Simulation summary

[r2SCAN+rVV10] short-circuited RuO2(100)/Hf0.5Zr0.5O2(001)/RuO2(100) capacitor with a polar Pca2_1 film and O-terminated electrodes, 8 cation planes thick, ordered alloy, rutile RuO2 strained to fit the film, abrupt single-domain model, polarization counted from cubic fluorite, with 1/2 H added for each outermost cation at its top interface, polarized away from the top interface, at the interface that the polarization points toward (remark: not checked against measurements; the film reconstructed here): distance between the film's outermost cation plane and the first electrode plane = 1.48 Å, buckling Δz of the first electrode plane = 0.53 Å, QTAIM charge per unit area on the closer half of the electrode = -2.38 e/nm², average net Bader charge of the outermost O in the film = -1.15 e, maximum vertical offset Δz of the film's O from its outermost cations (positive toward the electrode) = 1.26 Å
[r2SCAN+rVV10] MFM capacitor at V = 0 (film: Pca21 Hf0.5Zr0.5O2 (001), both electrodes: Ti (0001)), 8 cation planes thick, ordered alloy, hcp Ti strained to fit the film, abrupt single-domain model, polarization counted from cubic fluorite, at the interface that the polarization points away from (remark: not checked against measurements; the film became distorted at an interface): distance between the film's outermost cation plane and the first electrode plane = 2.74 Å, buckling Δz of the first electrode plane = 0.31 Å, QTAIM charge per unit area on the closer half of the electrode = 6.20 e/nm², average net Bader charge of the outermost O in the film = -1.40 e, maximum vertical offset Δz of the film's O from its outermost cations (positive toward the electrode) = 1.69 Å
[r2SCAN+rVV10] shorted capacitor of wurtzite AlN (0001) on Pt(111) and under Ti-ended TiN(111), 8 cation planes thick, fcc Pt and rock-salt TiN strained to fit the film, abrupt single-domain model, polarized toward the top interface, at the interface that the polarization points toward (remark: not checked against measurements; an electrode reconstructed; the film reconstructed here): distance between the film's outermost cation plane and the first electrode plane = 2.25 Å, buckling Δz of the first electrode plane = 0.00 Å, QTAIM charge per unit area on the closer half of the electrode = 4.64 e/nm², average net Bader charge of the outermost N in the film = -2.41 e, maximum vertical offset Δz of the film's N from its outermost cations (positive toward the electrode) = -0.61 Å
[r2SCAN+rVV10] short-circuited IrO2(100)/Hf0.5Zr0.5O2(001)/IrO2(100) capacitor with a polar Pca2_1 film and O-terminated electrodes, 8 cation planes thick, ordered alloy, rutile IrO2 strained to fit the film, abrupt single-domain model, polarization counted from cubic fluorite, with 1/2 O removed and 1/2 F added for each outermost cation at its top interface, polarized away from the top interface, at the interface that the polarization points away from (remark: not checked against measurements; the film reconstructed here): distance between the film's outermost cation plane and the first electrode plane = 1.65 Å, buckling Δz of the first electrode plane = 0.41 Å, QTAIM charge per unit area on the closer half of the electrode = -1.75 e/nm², average net Bader charge of the outermost F in the film = -0.71 e, average net Bader charge of the outermost O in the film = -1.14 e, maximum vertical offset Δz of the film's F from its outermost cations (positive toward the electrode) = 1.53 Å
[r2SCAN+rVV10] MFM capacitor at V = 0 (film: Pca21 Hf0.5Zr0.5O2 (111), both electrodes: Ru (0001)), 6 cation planes thick, ordered alloy, hcp Ru strained to fit the film, abrupt single-domain model, polarization counted from cubic fluorite, with Mg in place of all the outermost cations and 1 O removed for each outermost cation at its top interface, polarized toward the top interface, at the interface that the polarization points away from (remark: not checked against measurements): distance between the film's outermost cation plane and the first electrode plane = 2.89 Å, buckling Δz of the first electrode plane = 0.15 Å, QTAIM charge per unit area on the closer half of the electrode = 1.35 e/nm², average net Bader charge of the outermost O in the film = -1.25 e, maximum vertical offset Δz of the film's O from its outermost cations (positive toward the electrode) = 0.98 Å
[r2SCAN+rVV10] short-circuited TaN(111)/Hf0.5Zr0.5O2(001)/TaN(111) capacitor with a polar Pca2_1 film and Ta-terminated electrodes, 8 cation planes thick, ordered alloy, rock-salt TaN strained to fit the film, abrupt single-domain model, polarization counted from cubic fluorite, with 1 O removed for each outermost cation at its top interface, polarized away from the top interface, at the interface that the polarization points toward (remark: not checked against measurements): distance between the film's outermost cation plane and the first electrode plane = 2.56 Å, buckling Δz of the first electrode plane = 0.35 Å, QTAIM charge per unit area on the closer half of the electrode = 1.31 e/nm², average net Bader charge of the outermost O in the film = -1.32 e, maximum vertical offset Δz of the film's O from its outermost cations (positive toward the electrode) = 1.02 Å
[r2SCAN+rVV10] a shorted capacitor of polar (Pca21) ZrO2 (001) between W(110) electrodes, 8 cation planes thick, bcc W strained to fit the film, abrupt single-domain model, polarization counted from cubic fluorite, with 1/2 N added for each outermost cation at its top interface, polarized away from the top interface, at the interface that the polarization points toward (remark: not checked against measurements): distance between the film's outermost cation plane and the first electrode plane = 2.56 Å, buckling Δz of the first electrode plane = 0.34 Å, QTAIM charge per unit area on the closer half of the electrode = 0.04 e/nm², average net Bader charge of the outermost O in the film = -1.26 e, maximum vertical offset Δz of the film's O from its outermost cations (positive toward the electrode) = 0.92 Å
[r2SCAN+rVV10] CoSi2/Zn0.67Mg0.33O/CoSi2 stack in short circuit ((0001)-oriented wurtzite film, Si-terminated (111) electrodes), 8 cation planes thick, ordered alloy with zigzag chains of the rarer cation, fluorite-type CoSi2 strained to fit the film, single domain, at the interface that the polarization points toward (remark: not checked against measurements; an electrode reconstructed; an interface reacted): distance between the film's outermost cation plane and the first electrode plane = 2.21 Å, buckling Δz of the first electrode plane = 0.10 Å, QTAIM charge per unit area on the closer half of the electrode = -2.05 e/nm², average net Bader charge of the outermost O in the film = -1.40 e, maximum vertical offset Δz of the film's O from its outermost cations (positive toward the electrode) = -0.62 Å
[r2SCAN+rVV10] shorted capacitor of wurtzite Al0.67Sc0.33N (0001) on W(110) and under Al(111), 8 cation planes thick, ordered alloy with zigzag chains of the rarer cation, bcc W and fcc Al strained to fit the film, abrupt single-domain model, polarized away from the top interface, at the interface that the polarization points away from (remark: not checked against measurements; an electrode reconstructed): distance between the film's outermost cation plane and the first electrode plane = 2.59 Å, buckling Δz of the first electrode plane = 0.86 Å, QTAIM charge per unit area on the closer half of the electrode = 5.80 e/nm², average net Bader charge of the outermost N in the film = -2.28 e, maximum vertical offset Δz of the film's N from its outermost cations (positive toward the electrode) = 0.59 Å
[r2SCAN+rVV10] polar orthorhombic Hf0.5Zr0.5O2(001) thin film (space group Pca2_1) with niobium (001) top and bottom electrodes shorted together, 8 cation planes thick, ordered alloy, bcc Nb strained to fit the film, abrupt single-domain model, polarization counted from cubic fluorite, at the interface that the polarization points away from (remark: not checked against measurements): distance between the film's outermost cation plane and the first electrode plane = 2.76 Å, buckling Δz of the first electrode plane = 0.17 Å, QTAIM charge per unit area on the closer half of the electrode = 3.83 e/nm², average net Bader charge of the outermost O in the film = -1.34 e, maximum vertical offset Δz of the film's O from its outermost cations (positive toward the electrode) = 1.33 Å